Simulation summary

| compound | case | functional | remark | result |
|---|---|---|---|---|
| clean C54 TiSi2(001) surface | surface Si atom (bonded to 2 Si and 3 Ti, and to C of the adsorbate; level with the adsorbate-free surface's top heavy atom) beside intact adsorbed COS, adsorption density 0.64 nm⁻² | RPBE ΔSCF on r2SCAN+rVV10 geometries | its lab check passed, but had no case like this; the thin slab distorts; the surface is metastable, as it has a lower form; partly dissociated, with a bond stretched by over 18% | core-level Si 2p3/2 binding energy (from the Fermi level, calibrated to one measured line) 99.46 eV; core-level Si 2p3/2 binding-energy shift (relative to the substrate's own line) 0.38 eV |
| Si0.5Ge0.5(100)-(2×1):H with one H per dimer atom | surface Si atom (bonded to H, Si and Ge, and to C of the adsorbate; 0.1 Å above the adsorbate-free surface's top heavy atom) beside reacted C2H2 (inserted into a surface Ge-Si bond), adsorption density 0.82 nm⁻² | r2SCAN ΔSCF on r2SCAN+rVV10 geometries | one random arrangement of the alloy; other products may be lower | core-level Si 2p3/2 binding energy (from the vacuum level of the adsorbate-free surface, calibrated to one measured line) 104.33 eV; core-level Si 2p3/2 binding-energy shift (relative to the substrate's own line) 0.37 eV; initial-state part of the Si 2p3/2 shift (relative to the substrate's own line) -0.14 eV; final-state (screening) part of the Si 2p3/2 shift (relative to the substrate's own line) 0.51 eV |
| bare Si(111), with adatoms and rest atoms (2×2) | surface Si atom (bonded to 4 Si, and to S of the adsorbate; level with the adsorbate-free surface's top heavy atom) beside intact adsorbed EtSH, coverage 0.65 per nm² | PBEsol ΔSCF on r2SCAN+rVV10 geometries | its lab check passed, but had no case like this; the real surface's full reconstruction is left out; at best metastable, as a reacted form is lower | core-level Si 2p3/2 binding energy (from the vacuum level of the adsorbate-free surface, calibrated to one measured line) 105.01 eV; core-level Si 2p3/2 binding-energy shift (relative to the substrate's own line) 0.78 eV |
| clean Rh(111) | Si atom (bonded to O and 3 C) of intact adsorbed SiMe3(OH), adsorption density 1.01 nm⁻² | r2SCAN ΔSCF on r2SCAN+rVV10 geometries | its lab check passed, but had no case like this; the hole is probably overscreened in this small cell | core-level Si 2p3/2 binding energy (from the Fermi level, calibrated to one measured line) 101.13 eV |
| Ru(0001) surface with a monolayer of hydrogen adsorbed at fcc hollow sites | Si atom (in a molecule with no bond to the surface; bonded to N and 3 C) of intact adsorbed trimethyl(pyrrolidino)silane, adsorption density 0.99 nm⁻² | PBEsol ΔSCF on r2SCAN+rVV10 geometries | its lab check passed, but had no case like this; the hole is probably overscreened in this small cell | core-level Si 2p3/2 binding energy (from the Fermi level, calibrated to one measured line) 100.10 eV |
| bare cubic TaN(100), distorted | Si atom (bonded to H and 3 N, and to N of the surface) of intact adsorbed SiH(NMe2)3, coverage 0.65 per nm² | RPBE ΔSCF on r2SCAN+rVV10 geometries | its lab check passed, but had no case like this; the thin slab distorts; the surface is metastable, as it has a lower form; the slab is probably too thin, so it may be 0.4 eV off | core-level Si 2p3/2 binding energy (from the Fermi level, calibrated to one measured line) 101.83 eV |
| bare Pnma-NiSi(010) (shortest cell edge along b) | surface Si atom (bonded to 4 Ni and Si, and to Cl of the adsorbate; level with the adsorbate-free surface's top heavy atom) beside intact adsorbed AlMeCl2, adsorption density 0.89 nm⁻² | PBEsol ΔSCF on r2SCAN+rVV10 geometries | its lab check passed, but had no case like this; the thin slab distorts; the surface is metastable, as it has a lower form; at best metastable, as a reacted form is lower | core-level Si 2p3/2 binding energy (from the Fermi level, calibrated to one measured line) 100.10 eV; core-level Si 2p3/2 binding-energy shift (relative to the substrate's own line) 0.34 eV |
| Si-terminated bare CoSi2(111) surface (outermost trilayer Si-Co-Si) | Si atom (bonded to 4 I, and to Si of the surface) of intact adsorbed SiI4, adsorption density 0.91 nm⁻² | PBEsol ΔSCF on r2SCAN+rVV10 geometries | its lab check passed, but had no case like this; at best metastable, as a reacted form is lower | core-level Si 2p3/2 binding energy (from the Fermi level, calibrated to one measured line) 100.94 eV; core-level Si 2p3/2 binding-energy shift (relative to the substrate's own line) 1.36 eV |